First-principles data

Zn2SiO4 (space group I-42d), +1.5% biaxial strain in the (001) plane, other dimensions held
functional: DFT-r2SCAN
energy relative to the unstrained cell: 4.703 meV/atom
mean in-plane stress, positive in tension: 4.575 GPa

CoNi₃Al₄ (space group No. 123), +1.5% (001) biaxial strain
functional: EAM (force field)
energy relative to the unstrained cell: 0.636 meV/atom
mean in-plane stress, positive in tension: 0.558 GPa

BaCaZr₂O₆ (space group No. 123)
functional: PET-MAD-S 1.6 (machine-learned potential)
volume: 14.3 Å³/atom

ordered Ta₀.₆Nb₀.₄P (space group No. 8)
functional: DFT-PBEsol
density of states within about 0.2 eV of the Fermi level: 0.162 states/eV per atom

Zn₂Hg₂SeSTe₂ (space group No. 25)
functional: Stillinger-Weber (force field)
lowest optical phonon at the zone centre (negative if imaginary): 45.92 cm⁻¹

NbTe2, sheet, +1.2% biaxial strain in its plane
functional: PBEsol+SOC
density of states within about 0.2 eV of the Fermi level: 1.015 states/eV per atom

Bi₃Sb₃SeS₂Te₆, two-dimensional crystal, +1.6% in-plane biaxial strain
functional: DFT (LDA)
mean distance to the nearest neighbour: 2.917 Å
height between the outermost atoms: 7.167 Å
shortest distance from Sb to its first shell of neighbours: 2.973 Å
longest distance from Sb to its first shell of neighbours: 3.134 Å

InSbSTe₂, two-dimensional crystal
functional: DFT-PBEsol
remark: without LO-TO splitting
highest zone-center phonon frequency: 230 cm-1

scandium niobate (space group No. 115)
functional: DFT-PBE
formation energy: -2.95 eV/atom

spinel zinc gallate (space group No. 227)
functional: optB88-vdW
remark: doubtful: it includes the strain energy of another functional's geometry
formation energy: -1.98 eV/atom

ordered Si₀.₅Ge₂.₅N₄ (space group No. 6), +1.6% (001) biaxial strain
functional: PET-OMat-S (machine-learned potential)
energy relative to the unstrained cell: 6.657 meV/atom
mean in-plane stress, positive in tension: 5.324 GPa

VCoSi (space group No. 216)
functional: PET-OMat-S+D3(BJ) (machine-learned potential)
lowest optical phonon at the zone centre (negative if imaginary): 313.6 cm⁻¹

Cd₄SSeTe₂ (space group No. 6)
functional: GLLB-SC
remark: doubtful
hole mass (harmonic mean over directions): 0.526 m_e

cassiterite (tin dioxide), -1% (001) biaxial strain
functional: GW (G₀W₀@PBE)
computed smallest direct gap: 1.872 eV
lab value: unstrained SnO2 (P42/mnm): band gap 3.6 eV (bulk)

MgHg₂O₃ (space group No. 36)
functional: AM05
remark: without LO-TO splitting
highest zone-center phonon frequency: 572 cm-1

CrFeB₈ (space group No. 10), -2.4% (001) biaxial strain
functional: DFT-PBEsol
lattice constant a: 4.472 Å
lattice constant b: 2.853 Å
lattice constant c: 5.388 Å
density: 4.694 g/cm³
mean distance to the nearest neighbour: 1.771 Å
shortest distance from B to its first shell of neighbours: 1.704 Å